TASK gives F2 O1 Ti1 (P4/mmm, tetragonal) a computed excess of the least direct gap over the band gap in TASK of 0.00 eV.

TASK gives Ge1 S4 Zn2 (Pmn21, orthorhombic) a computed excess of the least direct gap over the band gap in TASK of 0.19 eV.

TASK gives KNa4Cl5 (C2/m) a computed excess of the least direct gap over the band gap in TASK of 0.00 eV.

TASK predicts that Ge2 Hf1 O6 (C2/c, monoclinic) has a computed excess of the least direct gap over the band gap in TASK of 0.03 eV.

TASK predicts that barium tin chloride (BaSn2Cl6) (C2/m, monoclinic) has a computed excess of the least direct gap over the band gap in TASK of 0.00 eV.

TASK predicts that barium titanium oxide (Ba2TiO4) (I4/mmm, tetragonal) has a computed excess of the least direct gap over the band gap in TASK of 0.21 eV.

TASK gives F1 O7 Ta3 (Cmmm, orthorhombic) a computed excess of the least direct gap over the band gap in TASK of 0.65 eV.

TASK predicts that Rb2SiAs2 (Ibam) has a computed excess of the least direct gap over the band gap in TASK of 0.48 eV.

TASK predicts that Cd1 S3 Si1 (Pc, monoclinic) has a computed excess of the least direct gap over the band gap in TASK of 0.14 eV.

TASK predicts that AgZn2GaS4 (I-42m) has a computed excess of the least direct gap over the band gap in TASK of 0.00 eV.